Ru(dmbd)(CO)3 adsorbed on Ru(0001), dmbd: 2,3-dimethylbutadiene by rev-vdW-DF2 (remark: a ligand is bound by another atom than usual; some starts fell apart, so it may be short-lived) → minimum Ru-Ru bond length between adsorbate and surface 2.61 Å, smallest bond length between C of the adsorbate and Ru of the surface 2.04 Å, smallest bond length between O of the adsorbate and Ru of the surface 2.25 Å, d_max(Ru-C) within the adsorbate 2.35 Å, maximum C-C bond length within the adsorbate 1.51 Å, length of the Ru–O bond in the adsorbed state 2.30 Å